Simulation summary

## lambda-neodymium orthoborate, (110) surface plane
r2SCAN meta-GGA results
specific surface energy: 1.1 J m⁻²

## TaCoIr2 [P4/mmm]
r2SCAN meta-GGA results
shear modulus: 159 GPa
Young's modulus: 401 GPa